Calculated properties

rSCAN predicts that LiICl2 in P63/mmc (at a pressure of 2 GPa) has a directional harmonic mean hole mass ⟨1/mh*⟩⁻¹ of 0.776 mₑ. r2SCAN meta-GGA predicts that MgZrPd2 in Cmmm has a cell parameter a of 6.669 angstrom, a density of 7.897 g/cm³ and an average nearest-neighbor distance ⟨dNN⟩ of 2.812 angstrom. PBEsol+DMFT predicts that CdPdLa2Sb2O2 in P-4m2 (fixed La2PdZnSb2O2 cell) has a computed band gap of 0.00 eV. MACE-MPA-0 (machine-learned potential) gives SnFeMnV in F-43m a formation energy from the elements of -0.02 eV per atom. WC predicts that CuPt-ordered In2PAs (remark: doubtful: it includes the strain energy of another functional's geometry) has a ΔE relative to P3m1 of -6.50 meV atom⁻¹. r2SCAN meta-GGA predicts that Ta2Nb2MoP5 in P-6m2 (P-6m2 order with 7% unlike pairs) has a density of 8.510 g/cm³, an average nearest-neighbor distance ⟨dNN⟩ of 2.513 angstrom, a cell parameter a of 3.308 angstrom and a lattice parameter c of 32.89 angstrom. evGW@r2SCAN gives Al3PO7 in R3m a computed direct gap Eg,dir of 9.310 eV. DFT-LDA predicts that NbTaIn2O8 in P2 (remark: doubtful: it includes the strain energy of another functional's geometry) has a formation energy from the elements of -2.66 eV per atom. DFT-LDA gives AlZnAgSc in F-43m a formation energy from the elements of -0.39 eV per atom. rSCAN predicts that Ag2FeSnS4 in Fmm2 has a largest on-site spin moment of 3.283 μB. MACE-MPA-0 (machine-learned potential) gives Pt2Co3 in P-3m1 (biaxially strained by -0.75% in the (0001) plane) an atomic volume of 13.1 Å³/atom. DFT-LDA predicts that full-Heusler Co2MnGe (biaxially strained by +3% in the (001) plane) has an atomic volume of 11.2 Å³/atom. r2SCAN meta-GGA gives GaFeMoC in P-3m1 a density of 8.159 g/cm³, an average nearest-neighbor distance ⟨dNN⟩ of 2.173 angstrom, a cell parameter a of 2.948 angstrom, a lattice parameter c of 12.63 angstrom and a ⟨dNN⟩ (Fe site, 3-fold coordination) of 1.948 angstrom. SCAN+rVV10 gives Ni2YGe in P63/mmc (remark: doubtful: it includes the strain energy of another functional's geometry) a formation energy from the elements of -0.68 eV per atom. vdW-DF-cx gives TlI-type tin(II) sulfide a computed direct gap Eg,dir of 0.621 eV. When SnS (orthorhombic, Pnma) is measured, the smallest direct gap is 1.3 eV (approximate). PET-MAD-S 1.6 (machine-learned potential) gives MoV2O8 in Cmm2 (+1.5% strain along the [100] axis, no transverse cell relaxation) a strain energy Es of 2.280 meV atom⁻¹ and a σ (uniaxial, tension positive) of 3.647 GPa. SevenNet-l3i5 (machine-learned potential) gives Tb2Ba3O5Cl2 in I4/mmm a formation energy from the elements of -3.00 eV per atom. MACE-MPA-0 (machine-learned potential) gives LiAgMoO4 in I-4 (remark: without LO-TO splitting) a highest optical phonon frequency at Γ of 811 cm^-1. PET-MAD-S 1.6 (machine-learned potential) predicts that Ca2OPo in P4/nmm has a lowest optical phonon frequency at Γ (imaginary shown as negative) of 47.66 cm^-1. TM gives PtIrSi2 in Pmc21 an atomic volume of 14.4 Å³/atom. DFT-LDA gives argutite (germania) a directional harmonic mean hole mass ⟨1/mh*⟩⁻¹ of 1.276 mₑ. DFT-LDA predicts that Tl2TeCl4Br2 in I4/mmm has a computed band gap of 2.18 eV. DD-PBE0 predicts that Ga2Se2Te in I41md (+1% (100) biaxial strain, out-of-plane dimension fixed) has a computed band gap of 2.53 eV. MACE-MPA-0 (machine-learned potential) predicts that Al4InAsPSb3 in Cm has an atomic volume of 27.2 Å³/atom. GGA-PBEsol predicts that Fe6BSi2 in P-62m (-1.5% biaxial strain in the (0001) plane) has an atomic volume of 10.3 Å³/atom. MS-PBEl gives CsTaH6 in R-3 an atomic volume of 29.9 Å³/atom. r2SCAN meta-GGA predicts that BeCs4AsP in R3m has a directional harmonic mean hole mass ⟨1/mh*⟩⁻¹ of 1.305 mₑ. HSE06 hybrid DFT gives FeMoV2 in Fm-3m a density of states N(E) averaged over approximately EF ± 0.2 eV of 0.239 states/eV per atom, a Voigt–Reuss–Hill shear modulus of 127.0 GPa, a Young's modulus (Voigt–Reuss–Hill average) of 325.5 GPa, a C11 of 494.7 GPa, a C12 of 125.8 GPa and a C44 of 98.48 GPa. sX-LDA predicts that Ca2ZnO3 in P-3m1 has a computed band gap of 5.05 eV. GGA-PBEsol predicts that NiPt6Fe in P4/mmm (biaxially strained by +3% in the (001) plane) has an ε⊥ (normal to the (001) plane) of -3.744 %. MACE-MPA-0 (machine-learned potential) predicts that PtMn3 in P-4m2 (biaxially strained by +4.5% in the (100) plane) (remark: doubtful) has a strain energy Es of 21.30 meV atom⁻¹ and a mean in-plane stress σ∥ (positive = tensile) of 4.491 GPa. rev-vdW-DF2 predicts that As2NbTe3 in P-3m1 has an atomic volume of 25.3 Å³/atom.